First-principles data

* an O vacancy with added NH near the interface of amorphous Al2O3 on β-Ga2O3(-201), 1.1 Å into the β-Ga2O3 from interface 1: r²SCAN (remark: one site in one model; a metastable level in HSE06; the passivant doesn't stay bonded at the defect; includes a wider rearrangement of the stack; the same calculation in HSE06 missed its lab check) transition level above valence band of β-Ga2O3 (+2/+1) 1.07 eV, transition level above valence band of β-Ga2O3 (+1/0) 0.25 eV
* near-interface O vacancy in a-SiO2/β-Ga2O3(-201), 3.8 Å into the β-Ga2O3 from interface 2, at a site bonded to 3 Ga: HISS (remark: one site in one model; the same calculation in HSE06 missed its lab check) transition level above valence band of β-Ga2O3 (+2/0) 3.39 eV